Computed values

Calculations on Sn3Si5 (tin silicide) [Pm] with DFT (PBE) yield a mean distance from Sn to its 4 nearest neighbours of 2.648 Å.
Calculations on SnPbZrTiO6 [Pmm2] with DFT (PBE) yield a mean distance from Sn to its 4 nearest neighbours of 2.393 Å.
Calculations on Ge2SnSiO8 [P1] with DFT (PBEsol) yield a mean distance from Sn to its 4 nearest neighbours of 1.942 Å.
Calculations on SnGe3F8 [C2] with DFT (PBE) yield a mean distance from Sn to its 4 nearest neighbours of 2.269 Å and a mean distance from Ge to its 4 nearest neighbours of 2.102 Å.
Calculations on Sn2PbGe3Si4 [Pm] with DFT (PBE) yield a mean distance from Sn to its 4 nearest neighbours of 2.615 Å and a mean distance from Pb to its 4 nearest neighbours of 2.679 Å.
Calculations on Sn2Si3Ge5 [C2] with DFT (r2SCAN) yield a mean distance from Sn to its 4 nearest neighbours of 2.629 Å.